Formula  Theory  Remark  ΔEr (each adsorbed species calculated separately) [eV]
cleavage of SiH3SiH* into SiH3* and SiH* on IrSi(011) terminated by Si (axis convention b < a < c)  optB88-vdW//rev-vdW-DF2  not checked against measurements  -0.72